Calculated properties

ωB97X-D3(BJ) predicts that gaseous Cr(CO)5(NCMe) (name: (acetonitrile)pentacarbonylchromium) has a length of the shortest bond between central Cr and ligand C of 1.860 Å, a max. central atom-ligand distance d(Cr-C) of 1.907 Å, a r(Cr-N) of 2.067 Å, a minimum bond angle θ(C–Cr–C) of 90 °, a maximum bond angle θ(C-Cr-C) of 180 ° and a smallest C–Cr–N bond angle of 90 °.